{"formula": "L12 TiIr3", "case": "Mo substitutional on Ti, site fraction 1/8", "xc": "DFT-r2SCAN", "density of electronic states g(E) within roughly 0.4 eV on either side of the Fermi level [states/eV per atom]": 0.624}
{"formula": "fluorite-type PtAl2", "sg": "Fm-3m", "case": "Mg substituting for Pt, 1 in 8", "xc": "DFT-r2SCAN", "density of electronic states g(E) within roughly 0.4 eV on either side of the Fermi level [states/eV per atom]": 0.373}
{"formula": "HfTiV8Si6", "sg": "C2", "case": "neutral vanadium vacancy, 32-atom simulation cell", "xc": "DFT-r2SCAN", "density of electronic states g(E) within roughly 0.4 eV on either side of the Fermi level [states/eV per atom]": 0.731}
{"formula": "MoAl4", "sg": "Cm", "xc": "r²SCAN+SOC", "density of electronic states g(E) within roughly 0.4 eV on either side of the Fermi level [states/eV per atom]": 0.336}
{"formula": "Ta4SiC2", "sg": "Cmcm", "xc": "r²SCAN-L", "density of electronic states g(E) within roughly 0.4 eV on either side of the Fermi level [states/eV per atom]": 0.366}
{"formula": "Cs2AgPbBr6", "sg": "I4/m", "xc": "DFT-HSE06", "density of electronic states g(E) within roughly 0.4 eV on either side of the Fermi level [states/eV per atom]": 0.132}
{"formula": "Pd3B", "sg": "Pnma", "case": "Ag substituting for Pd (14-fold site), 8.33% Ag", "xc": "DFT-PBEsol", "density of electronic states g(E) within roughly 0.4 eV on either side of the Fermi level [states/eV per atom]": 0.384}
{"formula": "W2Co3", "sg": "Fdd2", "xc": "DFT-PBEsol", "density of electronic states g(E) within roughly 0.4 eV on either side of the Fermi level [states/eV per atom]": 0.908}
{"formula": "Ti3AuN", "sg": "Cmcm", "case": "P substitutional on N, site fraction 1/6", "xc": "MS0", "density of electronic states g(E) within roughly 0.4 eV on either side of the Fermi level [states/eV per atom]": 0.689}
{"formula": "La2CuAl3", "sg": "P6_3/mmc", "case": "neutral Al vacancy, 36-atom simulation cell", "xc": "SG4", "density of electronic states g(E) within roughly 0.4 eV on either side of the Fermi level [states/eV per atom]": 0.624}
{"formula": "LaCoGe3", "sg": "I4mm", "xc": "rev-vdW-DF2", "density of electronic states g(E) within roughly 0.4 eV on either side of the Fermi level [states/eV per atom]": 0.395}
{"formula": "Ti3Ga5", "sg": "Pmmm", "case": "neutral Ga vacancy (site 1 of 4), 32-atom simulation cell", "xc": "DFT-PBEsol", "density of electronic states g(E) within roughly 0.4 eV on either side of the Fermi level [states/eV per atom]": 0.580}
{"formula": "TiAu2Sn", "sg": "P4/mmm", "xc": "DFT-HSE06", "density of electronic states g(E) within roughly 0.4 eV on either side of the Fermi level [states/eV per atom]": 0.528}
{"formula": "La2AuCu4Si3", "sg": "C222", "case": "Sb substitutional on Si (4-fold site), site fraction 1/9", "xc": "vdW-DF3-opt2", "density of electronic states g(E) within roughly 0.4 eV on either side of the Fermi level [states/eV per atom]": 0.428}
{"formula": "YRh7", "sg": "Fm-3m", "case": "neutral Rh vacancy (next to 12 Rh), 32-atom simulation cell", "xc": "DFT-PBEsol", "density of electronic states g(E) within roughly 0.4 eV on either side of the Fermi level [states/eV per atom]": 1.043}
{"formula": "TiMoSi", "sg": "Pnma", "case": "neutral N interstitial, 24-atom cell", "xc": "DFT-r2SCAN", "density of electronic states g(E) within roughly 0.4 eV on either side of the Fermi level [states/eV per atom]": 0.516}
{"formula": "La2AgAl7", "sg": "P4mm", "xc": "DFT-HSE06", "density of electronic states g(E) within roughly 0.4 eV on either side of the Fermi level [states/eV per atom]": 0.294}
{"formula": "HfWTi2O8", "sg": "C2/m", "case": "neutral W-on-Ti antisite, 36-atom cell", "xc": "DFT-PBEsol", "remark": "doubtful: it relaxed to a cell whose proportions differ from the given one's by over 8%", "density of electronic states g(E) within roughly 0.4 eV on either side of the Fermi level [states/eV per atom]": 0.525, "net spin magnetisation per cell [μB]": 0.000, "maximum site-projected spin moment [μB]": 0.000}
{"formula": "Y4Co3Zn", "sg": "Pmm2", "case": "neutral Zn-on-Co antisite defect (site 2 of 3), 32-atom simulation cell", "xc": "DFT-PBEsol", "remark": "doubtful: it relaxed to a cell whose proportions differ from the given one's by over 8%", "density of electronic states g(E) within roughly 0.4 eV on either side of the Fermi level [states/eV per atom]": 1.039, "spin polarization near EF [%]": -15.71, "net spin magnetisation per cell [μB]": 3.571, "maximum site-projected spin moment [μB]": 0.650}
{"formula": "ScGaAl", "sg": "P-6m2", "case": "Cd substitutional on Ga, site fraction 1/12", "xc": "r²SCAN+SOC", "remark": "doubtful", "density of electronic states g(E) within roughly 0.4 eV on either side of the Fermi level [states/eV per atom]": 0.351}
{"formula": "Y6SiS5", "sg": "C2/m", "case": "Se substituting for S (site 2 of 3), 5% Se", "xc": "DFT-PBEsol", "density of electronic states g(E) within roughly 0.4 eV on either side of the Fermi level [states/eV per atom]": 0.377}
{"formula": "CrFeNi6", "sg": "P4/mmm", "case": "Pt substitutional on Ni (next to 2 Cr, 2 Fe and 8 Ni), site fraction 1/24", "xc": "r²SCAN+rVV10", "density of electronic states g(E) within roughly 0.4 eV on either side of the Fermi level [states/eV per atom]": 0.830, "spin polarization near EF [%]": 11.32, "net spin magnetisation per cell [μB]": 38.38, "maximum site-projected spin moment [μB]": 3.231}
{"formula": "ZrPtGe", "sg": "Pnma", "xc": "v2-sregTM", "density of electronic states g(E) within roughly 0.4 eV on either side of the Fermi level [states/eV per atom]": 0.282}
{"formula": "BaMg2AgGe", "sg": "I4mm", "case": "Zn substitutional on Ge, site fraction 1/5", "xc": "DFT (LDA)", "density of electronic states g(E) within roughly 0.4 eV on either side of the Fermi level [states/eV per atom]": 0.506}
{"formula": "TiMo3", "sg": "Fm-3m", "case": "Sc substitutional on Ti, site fraction 1/8", "xc": "DFT-HSE06", "density of electronic states g(E) within roughly 0.4 eV on either side of the Fermi level [states/eV per atom]": 0.714}
{"formula": "CrPd5Au6", "sg": "Immm", "xc": "DFT-PBEsol", "remark": "not the ground state", "density of electronic states g(E) within roughly 0.4 eV on either side of the Fermi level [states/eV per atom]": 0.753, "spin polarization near EF [%]": 29.46, "G_VRH [GPa]": 48.30, "VRH Young's modulus [GPa]": 133.2, "maximum site-projected spin moment [μB]": 3.418, "Voigt-Reuss-Hill Poisson ratio ν_VRH": 0.379}
{"formula": "Pt3Cu2Al10", "sg": "I4/mmm", "case": "neutral Al vacancy (next to 4 Cu), 30-atom simulation cell", "xc": "DFT-HSE06", "density of electronic states g(E) within roughly 0.4 eV on either side of the Fermi level [states/eV per atom]": 0.334}
{"formula": "HfMnIr2", "sg": "Pmmm", "xc": "r²SCAN+rVV10", "density of electronic states g(E) within roughly 0.4 eV on either side of the Fermi level [states/eV per atom]": 0.323, "maximum site-projected spin moment [μB]": 3.929}
{"formula": "B2 ScZn", "sg": "Pm-3m", "xc": "DFT-r2SCAN", "density of electronic states g(E) within roughly 0.4 eV on either side of the Fermi level [states/eV per atom]": 0.746}
{"formula": "FeCo5Ni12", "sg": "Cmmm", "case": "neutral Co vacancy (site 2 of 3), 36-atom simulation cell", "xc": "DFT-r2SCAN", "density of electronic states g(E) within roughly 0.4 eV on either side of the Fermi level [states/eV per atom]": 0.923, "spin polarization near EF [%]": -70.47, "net spin magnetisation per cell [μB]": 39.4, "maximum site-projected spin moment [μB]": 3.085}
{"formula": "TaNb15C8", "sg": "Cm", "xc": "DFT-HSE06", "density of electronic states g(E) within roughly 0.4 eV on either side of the Fermi level [states/eV per atom]": 0.222}
{"formula": "TiMo3S2Se6", "sg": "P3m1", "case": "neutral S vacancy (site 1 of 2), 48-atom simulation cell", "xc": "r²SCAN+rVV10", "density of electronic states g(E) within roughly 0.4 eV on either side of the Fermi level [states/eV per atom]": 0.172}